DFT results

Calculations on vanadium replacing zirconium in ordered Hf₀.₂₅Zr₀.₅Ti₀.₂₅O₂ (P4̄2m, #111) (1/4 substitution) with DFT (PBEsol) yield a M_tot per cell of 1 μ_B and a maximum spin magnetic moment on a single atom of 0.956 μ_B.

Calculations on hydrogen replacing oxygen in rutile (titania) (1/16 substitution) with r2SCAN meta-GGA yield a M_tot per cell of 1 μ_B and a maximum spin magnetic moment on a single atom of 0.182 μ_B.

With PBE+D3(BJ), we obtain for As substituting for S (site 2 of 3) in Cd5ZnS5Se (P2) (1 in 10) (remark: doubtful) a M_tot per cell of 0.333 μ_B and a maximum spin magnetic moment on a single atom of 0.202 μ_B.

Calculations on a neutral tin vacancy defect in cesium hexaiodostannate(IV) (Fm3̄m, #225) (36-atom simulation cell) with vdW-DF-cx yield a M_tot per cell of 3.992 μ_B and a maximum spin magnetic moment on a single atom of 0.553 μ_B.

With DFT (PBEsol), we obtain for a neutral rubidium vacancy defect in CsRbO (I4̄m2, #119) (24-atom simulation cell, -0.5% equibiaxial strain parallel to (001)) a M_tot per cell of 1 μ_B and a maximum spin magnetic moment on a single atom of 0.132 μ_B.

Calculations on a neutral indium vacancy defect in InGa₂N₃ (I4̄m2, #119) (30-atom simulation cell) with LAK yield a M_tot per cell of 3 μ_B and a maximum spin magnetic moment on a single atom of 0.482 μ_B.

Calculations on bromine replacing oxygen (site 2 of 3) in LSAO (I4mm, #107) (1/20 substitution) with PW91 (remark: doubtful) yield a M_tot per cell of 0.110 μ_B and a maximum spin magnetic moment on a single atom of 0.012 μ_B.

With revPBE, we obtain for a neutral phosphorus vacancy defect in 3C-gallium(III) phosphide (32-atom simulation cell) (remark: doubtful) a M_tot per cell of 0.264 μ_B and a maximum spin magnetic moment on a single atom of 0.035 μ_B.

With DFT (PBE), we obtain for a neutral iodine interstitial in vacancy-ordered double perovskite rubidium hexaiodoplatinate (36-atom simulation cell) (remark: doubtful: the moment doesn't fit the electron count, so bands are partly filled on this k-mesh) a M_tot per cell of 1.458 μ_B and a maximum spin magnetic moment on a single atom of 0.492 μ_B.

With DFT (PBE), we obtain for nitrogen replacing oxygen (site 2 of 6) in ordered Hf₀.₅Zr₀.₂₅Ti₀.₂₅O₂ (Pmm2, #25) (1/16 substitution) a M_tot per cell of 1 μ_B and a maximum spin magnetic moment on a single atom of 0.516 μ_B.

Calculations on zinc replacing gallium in beta-GaAlO₃ (1/6 substitution) with DFT (PBEsol) (remark: doubtful) yield a M_tot per cell of 1 μ_B.

With r2SCAN meta-GGA, we obtain for germanium replacing aluminum in chalcopyrite silver aluminum disulfide (1/8 substitution) a M_tot per cell of 0.998 μ_B and a maximum spin magnetic moment on a single atom of 0.182 μ_B.

Calculations on a neutral Al vacancy in alpha-Al2O3 (R-3c) (40-atom cell) with DFT (PBEsol) yield a M_tot per cell of 3 μ_B and a maximum spin magnetic moment on a single atom of 0.357 μ_B.

Calculations on a neutral copper vacancy defect in 3R-copper scandium oxide (28-atom simulation cell) with DFT (PBE) (remark: doubtful) yield a M_tot per cell of 0.001 μ_B and a maximum spin magnetic moment on a single atom of 0.000 μ_B.

Calculations on a neutral Co-on-Mg antisite in Mg2CoO4 (Fd-3m) (28-atom cell) with DFT (PBE) (remark: doubtful) yield a M_tot per cell of 0.010 μ_B and a maximum spin magnetic moment on a single atom of 2.958 μ_B.

Calculations on zirconium replacing niobium (site 2 of 2) in LaYNb₂O₈ (C2, #5) (x_Zr = 10%) with r2SCAN meta-GGA yield a M_tot per cell of 1 μ_B and a maximum spin magnetic moment on a single atom of 0.243 μ_B.